At the M05 level, Mg2 O3 S1 Zr1 [Cm] shows a calculated energy band gap of 4.13 eV.
At the DSH level, NbSe2H [R3m] shows a calculated energy band gap of 1.97 eV.
According to optB86b-vdW, Mg1 S5 Sn4 [R-3m] (at the lattice parameters of Pb4MgS5) has a calculated energy band gap of 0.00 eV.
According to HSE06, F6 Sr1 W1 [P312] has a calculated energy band gap of 0.00 eV.
According to HSE06+D3(BJ), Pt2 Se6 Sn1 [P-3m1] (+0.5% equibiaxial strain in (0001)) has a calculated energy band gap of 0.00 eV.
At the optB88-vdW level, Hf1 N1 Zr2 [Immm] shows a calculated energy band gap of 0.00 eV.
At the DD-r2SCANH level, O4 Sn3 [Pbam] shows a calculated energy band gap of 2.34 eV. Measurements on O4 Sn3 (phase not stated) find an optical gap of 2.62 eV (hydrothermally grown microspheres).
At the mTASK level, Al2 S2 Se1 [Imm2] shows a calculated energy band gap of 2.85 eV.
According to HSE06, geikielite (MgTiO3) [R-3] (-2.4% uniaxial strain along [1-100]) has a calculated energy band gap of 5.26 eV. When unstrained MgTiO3 (geikielite, R-3) is measured, the band gap is 3.7 eV.
According to HSEsol, zincblende ZnSe [F-43m] (+1.5% uniaxial strain parallel to [110]) has a calculated energy band gap of 2.21 eV. Measurements on unstrained ZnSe (F-43m) find a band gap of 2.82 eV.
According to LDA, ordered Mg0.2Cd0.8S [I-4m2] has a calculated energy band gap of 1.26 eV.
According to PBEsol, RhAl3 [Cmcm] (on the lattice of AgAl3) has a calculated energy band gap of 0.00 eV.
At the HSE06 level, Lu2O3 [Pbcn] shows a calculated energy band gap of 5.85 eV. Experimentally, Lu2O3 (cubic, Ia-3) has a band gap of 5.8 eV.
At the B1WC level, Cd2 Se2 Sn1 Te2 [P2] (under 6 GPa pressure) shows a calculated energy band gap of 0.92 eV.
According to N12, Al1 As3 Bi3 In5 [P3m1] has a calculated energy band gap of 0.00 eV.
At the HSE06 level, Ge1 S2 [P3_121] (-0.75% equibiaxial strain in (0001)) shows a calculated energy band gap of 3.05 eV. Experimentally, unstrained Ge1 S2 (phase not stated) has a band gap of 3.4 eV.